DFT results

appearance of Cl⁺ from gaseous AlCl2(OCH2CF3) under electron impact (co-products: AlCl(OCH2CF3) + 2 e⁻); PBE0-D3(BJ)//ωB97X-D3(BJ) (remark: not checked against measurements); thermochemical threshold at 0 K 17.93 eV
H2O + F → HF + OH reaction with all species adsorbed on Ru(0001); rev-vdW-DF2 (remark: this method missed its lab check; a lower minimum lies just before the saddle); barrier height from the separately adsorbed reactants 0.28 eV